Computed values

monoclinic HfO2 [P21/c], In on Hf's site next to N on O's site, charge -1, spin 1/2, on the O site with 3 Hf at a mean 2.08 Å, about C1 symmetry, nucleus: O with 3 Hf at 2.04 to 2.14 Å, 2.81 Å from the atom with the most spin / HSE06 hybrid DFT (remark: this charge is never the stable one) / isotropic part of the ¹⁷O hyperfine tensor: -8.66 MHz / anisotropic part b of the ¹⁷O hyperfine interaction (A∥ = a_iso + 2b): -5.07 MHz / ¹⁷O quadrupolar coupling constant CQ: -0.68 MHz / η: 0.51 / ∫(ρ↑ − ρ↓) dV over the atom's Voronoi cell: 0.030 electrons / s-orbital spin population in the atom's PAW sphere: 0.001 electrons
corundum (Al2O3), C(Al)-Y(Al), charge 0, spin 1/2, about C1 symmetry, nucleus: O with 1 C at 1.39 Å and 3 Al at 1.99 to 2.20 Å, 1.39 Å from the atom with the most spin / r²SCAN on HSE06 geometries (remark: in a test radical the isotropic part was over 25% off the all-electron value) / isotropic part of the ¹⁷O hyperfine tensor: -23.4 MHz / anisotropic part b of the ¹⁷O hyperfine interaction (A∥ = a_iso + 2b): -13.8 MHz